Simulation summary

Task: estimate the r²SCAN-D4//ωB97X-D3(BJ) result for gaseous SnMe2I (name: iododimethyltin) (remark: not checked against measurements).
Answer: vertical IE 7.58 eV, adiabatic ionization energy 6.87 eV and adiabatic EA 2.35 eV

Task: estimate the PBE0-D3(BJ)//ωB97X-D3(BJ) result for gaseous InMe(CF3) (name: methyl(trifluoromethyl)indium) (remark: not checked against measurements).
Answer: vertical IE 7.82 eV, adiabatic ionization energy 6.73 eV, EA_vert 1.45 eV, adiabatic EA 1.95 eV and vertical detachment energy (VDE) of the anion 2.28 eV

Q: What does ωB97M-V//ωB97X-D3(BJ) give for gaseous TaCl3Br (name: bromotrichlorotantalum) (remark: not checked against measurements)?
A: The vertical IE is 7.65 eV, the adiabatic ionization energy is 7.20 eV and the EA_vert is 1.70 eV.

Q: What does B2GP-PLYP-D3(BJ)//ωB97X-D3(BJ) give for gaseous GaMe2(SMe) (name: (methanethiolato)dimethylgallium) (remark: not checked against measurements)?
A: The vertical IE is 8.80 eV, the adiabatic ionization energy is 8.33 eV, the adiabatic EA is 0.10 eV and the vertical detachment energy (VDE) of the anion is 1.03 eV.

Task: estimate the ωB97M-V//ωB97X-D3(BJ) result for gaseous Ge(CF3) (name: (trifluoromethyl)germanium) (remark: not checked against measurements).
Answer: vertical IE 8.22 eV, IP_ad (cation rearranges during geometry optimization) 7.18 eV, EA_vert 1.54 eV, adiabatic EA 1.69 eV and vertical detachment energy (VDE) of the anion 1.76 eV

Q: What does CCSD(T)//ωB97X-D3(BJ) give for gaseous TeH(NHMe) (name: hydrido(methylamido)tellurium) (remark: not checked against measurements)?
A: The vertical IE is 8.51 eV, the adiabatic ionization energy is 7.83 eV, the AEA to a weakly bound anionic complex of fragments is 0.48 eV and the VDE (anion optimizes to a loose complex of fragments) is 2.37 eV.

Task: estimate the B2GP-PLYP-D3(BJ)//ωB97X-D3(BJ) result for gaseous LaBr3 (name: lanthanum tribromide).
Answer: vertical IE 10.43 eV

Q: What does ωB97M-V//ωB97X-D3(BJ) give for gaseous AsFCl (name: chlorofluoroarsenic) (remark: not checked against measurements)?
A: The vertical IE is 8.93 eV, the adiabatic ionization energy is 8.78 eV, the EA_vert is 1.24 eV, the adiabatic EA is 1.47 eV and the vertical detachment energy (VDE) of the anion is 1.64 eV.